DFT results

| Crystal | Symmetry | Functional | Calculated band gap [eV] |
|---|---|---|---|
| Fe4PtPdNi2 | Cmmm | HSE03 | 0.00 |